Simulation summary

| Compound | Space group | Theory | Transverse wave speed cT in a polycrystalline solid [km/s] | θD from elastic constants [K] |
|---|---|---|---|---|
| monoclinic ordered HfTe0.5Se0.5 | Pc | DFT (PBEsol) | 2.381 | 286.8 |
| monoclinic TlAlPAs | Cc | DFT (PBEsol) | 2.393 | 272.7 |
| hexagonal Ni6AgSb | P-6m2 | DFT (PBEsol) | 2.489 | 362.5 |
| orthorhombic Fe2Co2Ni3Pt | Fmmm | EAM (force field) | 2.313 | 344.4 |